Mo6 S8 Tb1 (R-3, No. 148), (10-11) facet, terminated by half a plane of Tb, with S beneath by r²SCAN → outward displacement of the outermost Tb atoms relative to the slab centre -1.72 Å
BiCoSeO6 (P-31c), (10-10) surface, ending in Co (out of CoSe) over half a plane of O, half a plane of O, Se (out of CoSe) and Bi2O4 by r²SCAN+U → outward displacement of the outermost Co atoms relative to the slab centre -0.26 Å
SrP3 (C2/m), (20-1) surface, ending in Sr over Sr and 6 P by r²SCAN → outward displacement of the outermost Sr atoms relative to the slab centre -0.40 Å
Ca1 Sb2 Sr1 Zn1 (Cmc21, No. 36), (010) facet, Sr-terminated, with Sb beneath by r²SCAN+rVV10 → outward displacement of the outermost Sr atoms relative to the slab centre -0.23 Å